{"compound": "CaMgAg4In2", "space_group": "R-3m", "method": "DFT-r2SCAN", "lightness (L*)": 88, "CIE 1976 a* coordinate": -2, "CIELAB b*": 7, "metric chroma C*ab": 7}
{"compound": "monoclinic InMn2TlBr8", "space_group": "C2/m", "method": "r²SCAN+U+rVV10", "conduction-band effective mass [m_0]": 2.30}
{"compound": "Cs2WBr4F2", "space_group": "C2/m", "method": "r²SCAN+U+rVV10", "EFG Vzz (Br) [×10²¹ V/m²]": 28.5, "asymmetry parameter of the electric field gradient at Br": 0.07, "Br quadrupolar coupling constant CQ (absolute value) [MHz]": 213, "highest NQR transition frequency for Br [MHz]": 107, "EFG Vzz (F) [×10²¹ V/m²]": 7.42, "asymmetry parameter of the electric field gradient at F": 0.83}
{"compound": "tetragonal PuAgTe2", "space_group": "P-421m", "method": "r²SCAN+rVV10", "V/N [Å³/atom]": 31}
{"compound": "RbLuZnTe2S", "space_group": "Cmcm", "method": "r²SCAN+rVV10", "band center ε_3d − E_VBM of occupied Zn states [eV]": -7.12, "5s orbital population per Te atom (occupied states)": 1.8, "band center ε_5s − E_VBM of occupied Te states [eV]": -10.60, "5p orbital population per Te atom (occupied states)": 4.8, "band center ε_5p − E_VBM of occupied Te states [eV]": -1.93, "3p orbital population per S atom (occupied states)": 5.0}
{"compound": "monoclinic Cr2P5O15", "space_group": "P2/c", "method": "r²SCAN+U", "3d orbital population per Cr atom (occupied states)": 4.1, "band center ε_3d − E_VBM of occupied Cr states [eV]": -3.44, "3p orbital population per P atom (occupied states)": 0.9, "band center ε_3p − E_VBM of occupied P states [eV]": -8.28, "2p orbital population per O atom (occupied states)": 4.7, "band center ε_2p − E_VBM of occupied O states [eV]": -6.16}
{"compound": "triclinic Mo6Fe4Zn3O24", "space_group": "P-1", "method": "r²SCAN+U", "elastic constant C45 [GPa]": -0.5, "elastic constant C46 [GPa]": -1.3, "elastic constant C56 [GPa]": 5.3}
{"compound": "orthorhombic ZnNi6Ti5", "space_group": "Immm", "method": "DFT-r2SCAN", "V/N [Å³/atom]": 13}